Simulation summary

BaYGaTaN3 (space group Cmcm)
functional: r²SCAN
net magnetic moment: 0.00 μB/atom

delafossite-type NdCuO2
functional: optB86b-vdW
remark: 4f moments left out
net magnetic moment: 0.00 μB/atom

WIr (space group P4/mmm)
functional: r²SCAN
net magnetic moment: 0.00 μB/atom

NaCo2O4 (space group R-3m)
functional: r²SCAN
remark: the magnetic order is undecided
net magnetic moment: 0.00 μB/atom

kagome metal CsTi3Bi5
functional: r2SCAN+rVV10
net magnetic moment: 0.00 μB/atom

CsZrTe2 (space group R-3m)
functional: r2SCAN+rVV10
remark: the magnetic order is undecided
net magnetic moment: 0.12 μB/atom

CuPt3Sn4Te4 (space group P1)
functional: rev-vdW-DF2
net magnetic moment: 0.00 μB/atom

ThZr5GeN2Te (space group Pmmn)
functional: r²SCAN
net magnetic moment: 0.00 μB/atom